DFT results

Formula, Space group, Method, Remark, Result, observed
orthorhombic ruthenium phosphide (Ru2P), Pnma, rev-vdW-DF2, not checked against measurements; has imaginary modes, heat of formation (from solid Ru and black phosphorus) -0.38 eV per atom, -
orthorhombic titanium phosphide (TiP2), Pnma, RPBE//rev-vdW-DF2, not checked against measurements, heat of formation (from solid Ti and black phosphorus) -0.81 eV per atom, -
orthorhombic nickel silicide (NiSi), Pnma, PBEsol on rescaled r2SCAN geometries, -, heat of formation -0.59 eV per atom, formation enthalpy = -89.6 kJ/mol (298 K)
monoclinic zirconium chloride (ZrCl4), P2/c, r2SCAN+rVV10//rev-vdW-DF2, not checked against measurements; has imaginary modes, heat of formation -2.16 eV per atom, "formation enthalpy = -980.5 kJ/mol (single crystal, 298 K)"
HfC, Fm-3m, r²SCAN, -, heat of formation -1.16 eV per atom, formation enthalpy = -230.1 kJ/mol (298 K)
C-type Sc2O3, -, rev-vdW-DF2, not checked against measurements, heat of formation -3.74 eV per atom, "formation enthalpy = -1906.7 kJ/mol, or -3.9523 eV/atom (298 K)"
fluorite-type VH2, -, optB88-vdW//rev-vdW-DF2, not checked against measurements, heat of formation -0.22 eV per atom, -
orthorhombic rhodium silicide (RhSi), Pnma, RPBE//rev-vdW-DF2, -, heat of formation -0.79 eV per atom, "RhSi (P213): formation enthalpy = -122.17 kJ/mol, or -0.63312 eV/atom"